HSE06 on r2SCAN geometries run on low-density amorphous InGaZnO4 (5.24 g/cm³), O atom (bonded to 1 In and 2 Ga at 1.81 to 2.08 Å), undefected host, quenched structure no. 6 (remark: such values missed their lab check; a learned potential made the glass) finished: ¹⁷O QCC (C_Q) = 5.35 MHz
transition-state theory on optB88-vdW//r2SCAN+rVV10 run on methylated amorphous SiO2 (a model of SiOCH), with 2.8 Si-CH3 and 1.4 OH per nm², reaction O-H* + Mo(cht)(CO)3 → O-Mo(CO)3(cht·H)* (Mo(cht)(CO)3 = tricarbonyl(cycloheptatriene)molybdenum), 1.45 nm² cell, gas at 10 Pa (remark: r2SCAN+rVV10 missed its lab check on sticking probabilities; a lower path may exist; a structure isn't fully relaxed; one patch of a glass that a learned potential made; the slab may have a lower form) finished: Arrhenius activation energy Ea with the adsorbed state as initial state, T = 250 °C = 0.76 eV, log10[k(250 °C)/s⁻¹] for the adsorbed precursor state reacting = 4.6, log10(k_−1/s⁻¹) for the reverse step at 250 °C = 6.9, log10(forward TOF / s⁻¹) at 250 °C, without the back reaction = -1.3